{"compound": "RuZrSr₂O₆", "space_group": "I4/m", "system": "biaxially strained by +2% in the (001) plane", "method": "PBEsol", "strain normal to the (001) plane [%]": -1.032}
{"compound": "CsLiSnN2", "space_group": "P-4m2", "system": "+0.5% biaxial strain in the (001) plane", "method": "PBEsol", "strain normal to the (001) plane [%]": -0.323}
{"compound": "NbMoRu6", "space_group": "P4/mmm", "system": "+1% biaxial strain in the (001) plane", "method": "r²SCAN", "strain normal to the (001) plane [%]": -1.058}
{"compound": "Pb₄AuPd", "space_group": "I422", "system": "biaxially strained by +2.4% in the (001) plane", "method": "r²SCAN", "strain normal to the (001) plane [%]": -2.749}